DFT results

We ran r²SCAN+U+rVV10 on Tl2MnI5 [P1] and found that its total magnetic moment per atom is 0.6 μ_B/atom.
When tetragonal Fe-Rh compound Fe4Rh5 [#139] is calculated with r²SCAN, the reflectivity for light of wavelength 450 nm is 67 %, the reflectivity for light of wavelength 550 nm is 69 %, the reflectivity for light of wavelength 633 nm is 66 % and the reflectivity for light of wavelength 650 nm is 66 %.
When monoclinic zirconium titanium nitride Zr2Ti2N3 [#12] is calculated with r²SCAN, the unscreened Drude plasma frequency ħω_p is 3.70 eV, the smallest eigenvalue of the unscreened plasma frequency tensor is 3.31 eV, the lowest plasmon energy is 15.14 eV, the solar energy absorption of an opaque layer is 43 %, the VLT (10 nm film) is 23 % and the hyperbolic bandwidth is 0.00 eV.
When orthorhombic Sr-Rh-Cu compound Sr2RhCu2 [#71] is calculated with r²SCAN, the density of states at the Fermi level is 0.42 per eV per atom.